1. InB3N3As (Pmm2): revPBE+D3(BJ) average electron effective mass 0.55 m_0
2. Na2YAuCl6 (Fm-3m), at a pressure of 2 GPa: GGA-PBE average electron effective mass 0.41 m_0
3. 4H-GeC, biaxial ε_∥ = +2%, (0001) plane: LDA+SOC average electron effective mass 0.36 m_0
4. In5Al2PAs6 (Imm2): GGA-PBE average electron effective mass 0.03 m_0
5. Rb4RuS4 (P-43m): optB88-vdW average electron effective mass 1.09 m_0
6. Ga2AlN3 (P63mc): mBJ average electron effective mass 0.28 m_0
7. CdZnS2 (R3m), shear strain of +1.12% between the [11-20] and [1-100] directions: GGA-PBE (remark: doubtful: the differences between the cells may be largely numerical noise or rounding) average electron effective mass 0.14 m_0
8. Pb3Zr2O7 (I4/mmm): GGA-PBEsol average electron effective mass 0.40 m_0
9. rhombohedral BiFeO3 (R3c), biaxial ε_∥ = +0.75%, (0001) plane: TPSS average electron effective mass 5.32 m_0
10. SnGeSi10 (Cm): GGA-PBE (remark: doubtful) average electron effective mass 0.30 m_0
11. AgNa3O2 (R-3m): GGA-PBEsol average electron effective mass 0.76 m_0
12. double perovskite Cs2NaYCl6: revPBE average electron effective mass 1.57 m_0
13. SiPCl (Ima2), at a pressure of 1 GPa: PBE+D3(BJ) average electron effective mass 0.63 m_0
14. GeSi4C5 (R3m): GFN1-xTB (tight binding) average electron effective mass 0.58 m_0
15. WMoS2Se2 (Pm), -4.5% biaxial strain in the (001) plane: GLLB-SC (remark: doubtful) average electron effective mass 0.42 m_0
16. CsLaO2 (P63/mmc), in the CsInO2 lattice: GGA-PBEsol average electron effective mass 0.46 m_0